* gaseous Hf(vinyl)(OMe)3⁺, doublet, cation of: trimethoxo(vinyl)hafnium: ωB97X-D3(BJ) Hf–C distance (center to ligand) 2.444 Å, Hf–O distance (center to ligand) 1.898 Å, smallest ∠(C–Hf–O) 103 degrees, largest C–Hf–O bond angle 106 degrees, O–Hf–O angle 114 degrees
* a-InGaZnO (In:Ga:Zn = 5:1:6), O atom (bonded to 1 In, 2 Ga and 1 Zn at 1.90 to 2.19 Å), melt-quench model no. 1, without defects: LAK on r2SCAN geometries (remark: such values missed their lab check; a learned potential made the glass) ¹⁷O quadrupolar coupling constant C_Q 2.52 MHz
* non-crystalline In2O3, O atom (bonded to 3 In at 2.06 to 2.18 Å), melt-quench model no. 3, without defects: HSE06 on r2SCAN geometries (remark: such values missed their lab check; a learned potential made the glass) ¹⁷O quadrupolar coupling constant C_Q 3.14 MHz
* low-density amorphous InGaZnO4 (5.24 g/cm³), O atom (bonded to 1 Ga and 2 Zn; 3.44 Å from the defect) at an O vacancy (charge +2; the missing O was bonded to 1 In, 1 Ga and 1 Zn; nearest metals Ga at 2.1 Å, In at 2.4 Å, Zn at 2.4 Å, Zn at 2.8 Å and In at 3.2 Å): DFT (r2SCAN) (remark: not checked against measurements; a learned potential made the glass; without the cell's charged background, about 0.2 eV higher per unit of positive charge; with the core hole its sign may differ) initial-state O 1s binding energy relative to the average for oxygen in the defect-free film -0.31 eV, O 1s binding energy shift in the initial-state approximation, relative to the same atom without the defect -0.14 eV
* hydroxylated α-cristobalite SiO2(101) with 4.9 single silanols per nm², reaction Ta-O-H* + HfCl4 → Ta-O-HfCl3* + HCl (next cycle's ligand exchange; following O-H* + TaCl5 → O-TaCl4* + HCl and then O-TaCl4* + H2O → O-TaCl3(OH)* + HCl and then O-TaCl3(OH)* + H2O → O-TaCl2(OH)2* + HCl and then O-TaCl2(OH)2* + H2O → O-TaCl(OH)3* + HCl and then O-TaCl(OH)3* + H2O → O-Ta(OH)4* + HCl; the grafted Ta is bonded to one O and one OH of the surface), lateral cell area of 1.63 nm²: RPBE//r2SCAN+rVV10 (remark: r2SCAN+rVV10 missed its lab check on barriers; a higher saddle may lie on the way) Ea from the adsorbed state 1.12 eV, apparent barrier referenced to separated reactants 0.35 eV, Ea,rev (from adsorbed products) 0.22 eV, overall activation energy, largest rise from any state to a later one, with desorption included 1.12 eV
* perovskite CdTiO3, stress-free, space group Pna21, pseudocubic axes a ≤ b ≤ c, single domain at 0 K and fixed strain: DFT (LDA) (remark: the same calculation in r2SCAN+rVV10 missed its lab check; the cell is polar, so this may be a frozen ferroelectric's response) lowest eigenvalue of ε(0) 134, intermediate principal static dielectric constant 143, highest principal value of the static permittivity tensor 209
* second transition state in the aqueous cleavage of the Si-O bond of Si(OSiH3)(OH)2-OSiH3 (a cluster model of SiO2) by water (helped by ethylenediamine), 3 further explicit waters, etchant at 1 mol/L, associative path; at this point: Si-O breaks: B3LYP-D4/C-PCM Si–O distance to the leaving group 2.310 Å, magnitude of the imaginary vibrational frequency 187 cm-1
* hydroxylated wurtzite ZnO(0001), with 5.6 bridging OH per nm², after adsorbing 3.7 HCl per nm², reaction HCl(g) → HCl(surface, split or whole), 1.08 nm² cell: HSE06//r2SCAN+rVV10 (remark: not checked against measurements; a rebuilt layer, which a real surface needn't reach; the polar slab has an unscreened field) average reaction energy from zero to this coverage -1.97 eV, average reaction energy from 1.9 per nm² to this coverage -1.73 eV
* a-Al2O3 with an OH site density of 7.2 sites/nm², Mo(CO)6 adsorbed on a full inhibitor layer of hexafluoroacetylacetone (enol) (bound by Hhfac + OH* → C5HO2F6* + H2O; 2.7 per nm²), slab cell with a surface area of 1.11 nm²: transition-state theory on optB88-vdW//r2SCAN+rVV10 (remark: not checked against measurements; one patch of a glass that a learned potential made; the slab has a lower form; with estimated vibrations) Arrhenius activation energy for molecular desorption (250 °C) 0.57 eV, log10 of the molecular desorption rate constant in s⁻¹ at 150 °C 9.6, log10 of the molecular desorption rate constant in s⁻¹ at 250 °C 10.9, log10 of the molecular desorption rate constant in s⁻¹ at 350 °C 11.8
* 4H-silicon carbide (No. 186), Sc_{Si} defect, -1 charged defect on a quasi-cubic Si site of the 4H lattice: DFT (PBEsol) (remark: from a small supercell, whose images affect the defect strongly) smallest eigenvalue of the on-site force-constant matrix of Sc 16.8 eV/Å², intermediate principal on-site spring constant k_mid of scandium 20.8 eV/Å², on-site force constant of Sc along the stiffest direction 20.8 eV/Å²
* Os (P63/mmc), free-standing 1.78 nm thick (11-20) film, 13 atomic layers, 300 K, current along [0001]: DFT (r2SCAN) (remark: not checked against measurements; the relaxation wasn't fully converged; magnetic here, unlike the bulk, perhaps spuriously; functionals differ widely on its moments) ballistic Landauer conductance per unit width at μ − EF = -0.2 eV 23.4 G₀/nm, ballistic Landauer conductance per unit width at μ − EF = -0.1 eV 22.2 G₀/nm, ballistic Landauer conductance per unit width at μ − EF = +0.1 eV 21.5 G₀/nm, ballistic Landauer conductance per unit width at μ − EF = +0.2 eV 20.7 G₀/nm
* CH3NCCH2 adsorbed on Si-terminated IrSi(011) (axes b < a < c): rev-vdW-DF2 shortest adsorbate-to-substrate C–Si bond distance 2.03 Å, shortest adsorbate-to-substrate C–Ir bond distance 2.05 Å, shortest adsorbate-to-substrate N–Si bond distance 1.82 Å, internal C-H bond length of the adsorbate 1.10 Å, carbon–carbon bond length in the adsorbate 1.46 Å, maximum C–N bond distance in the adsorbate 1.46 Å
* GaN (P63mc), ordered alloy with Al on 1 of 6 Ga sites, wurtzite structure, neutral Ga5AlN6 cell of symmetry P31m, in tension along [0001], other stresses relaxed: DFT (PBEsol) (remark: not checked against measurements; earlier instabilities weren't tested) ideal strength in tension (first peak of the true stress vs. strain curve) 34.7 GPa, engineering tensile strain at peak stress 14 %, change in ideal tensile strength relative to the pure host 3.4 %
* c-[C(C(CH)(CH2))CH(O)CHC(C)CHCH]* → c-[C(C(C)(CH2))CH(O)CHC(C)CHCH]* + H* on Ru(0001): harmonic transition-state theory on rev-vdW-DF2 (remark: this method missed its lab check on barriers) log10 of the forward rate constant in s⁻¹ at 200 °C 9.1, log10 of the forward rate constant in s⁻¹ at 300 °C 9.8, log10 of the forward rate constant in s⁻¹ at 400 °C 10.2, log10 of the reverse rate constant in s⁻¹ at 300 °C, per site at unit coverages 7.0
* ZrO2 in the tetragonal P42/nmc structure with Sm replacing 6.25% of the cations, charge-balanced by vacancies on 1.56% of the O sites, cell and ions relaxed to zero stress, single Zr30Sm2O63 SQS cell: DFT (PBEsol) (remark: the same calculation in r2SCAN+rVV10 missed its lab check) average low-frequency dielectric constant at constant strain 44.1, smallest principal component of the clamped static dielectric tensor 23.3, ε2^S (static, ε1^S ≤ ε2^S ≤ ε3^S, principal values) 52.7, highest principal component of the static clamped-strain permittivity 56.3
* H-terminated Si(100)-(2×1), one H per dimer atom, etch step (*Si)2(*SiH)SiH + CF2(g) → (*Si)(*SiH)SiH-CF2-*Si (CF2 inserting into the Si-Si back bond), A = 1.18 nm² per surface cell: HSE06-D3(BJ)//r2SCAN+rVV10 (remark: r2SCAN+rVV10 missed its lab check on barriers) Ea from the adsorbed state 0.37 eV, energy of the TS referenced to the separated reactants 0.19 eV, backward reaction barrier 1.87 eV, effective activation energy Ea,eff (largest uphill climb from any state to a later one) 0.37 eV